Simulation summary

Within AM05, O8 Sn1 Zn6 [#225] is found to have a mean electron mass of 0.20 m_e.
Within SOGGA11, Lu6 O12 Te1 [#148] is found to have a mean electron mass of 0.71 m_e.
BaHAt [P4/nmm] was studied in mBEEF, where its mean electron mass equals 0.53 m_e.
Within DFT (PBEsol), Pb4 S3 Se1 [#11] (remark: doubtful) is found to have a mean electron mass of 0.14 m_e.
A sheet of HfSnPtSe6 [R3] (3 layers) was studied in rVV10, where its mean electron mass equals 1.54 m_e.
Ge4 S1 Se3 [#36] was studied in HLE16, where its mean electron mass equals 0.32 m_e.
Na5PO4Te [P4/nmm] was studied in HISS, where its mean electron mass equals 0.39 m_e.
Within v2-sregTM, Sr4AsPClBr [P2/m] (remark: doubtful) is found to have a mean electron mass of 0.47 m_e.
Ag2 Ge1 S4 Sr1 [#23] was studied in DFT-LDA (remark: doubtful: the gap is so narrow that the bands may be inverted), where its mean electron mass equals 0.21 m_e.
Al1 O4 V1 [#63] was studied in r2SCAN meta-GGA (remark: doubtful), where its mean electron mass equals 2.40 m_e.
A sheet of ZrTeS4 [C2/m] (2 layers) was studied in DFT-LDA (remark: doubtful), where its mean electron mass equals 0.19 m_e.
Ga4SiGeTe2 [I-4] was studied in HSE06 hybrid DFT (remark: doubtful), where its mean electron mass equals 0.16 m_e.
Within r2SCAN+rVV10, gamma-PdCl2 [P21/c] is found to have a mean electron mass of 0.63 m_e.
Al3 Ga1 Te10 [#1] was studied in TASK, where its mean electron mass equals 0.49 m_e.
Within HISS, O6 Pt1 Sr2 Ti1 [#87] (remark: doubtful) is found to have a mean electron mass of 0.40 m_e.
A two-dimensional structure of tellurobismuthite (Bi2Te3) (thickness of 2 layers) was studied in rev-vdW-DF2, where its mean electron mass equals 0.08 m_e.